Task: estimate the r²SCAN+SOC result for an Ir dopant on a Pt site (IrPt) in Pd3PtP (space group #12) (1 in every 6 substituted) (remark: doubtful: it includes the strain energy of another functional's geometry).
Answer: substitution energy E_sub 0.6 eV